Formula & Case & Theory & Remark & Result \\
\hline
hydroxylated α-Al$_2$O$_3$(0001) surface with 5.1 terminal and 5.1 bridging OH groups per nm² & surface O atom (bonded to H and 3 Al; 2.2 Å below the surface's top heavy atom; one of 7 alike) & r2SCAN+rVV10 & - & bond distance R(O–H) 0.97 angstrom; shortest O–Al bond 1.85 angstrom; longest O–Al bond length 2.11 angstrom \\
α-cristobalite SiO$_2$ (101) with silanol number α$_{OH}$ = 4.9 nm⁻² (single silanols) & surface O atom (bonded to H and Si, and to Zr of the adsorbate; level with the adsorbate-free surface's top heavy atom) beside the adsorbed product of the step Zr-O-H* + HfCl4 → Zr-O-HfCl3* + HCl (earlier: ZrCl4 binds at O-H and loses Cl as HCl, then H2O replaces the grafted group's Cl with OH, releasing HCl (three times)), surface coverage 0.61 nm⁻² & r2SCAN+rVV10 & the product may have lower forms & bond distance R(O–H) 0.98 angstrom; bond distance R(O–Si) 1.68 angstrom; r(O_surf–Zr_ads) 2.30 angstrom \\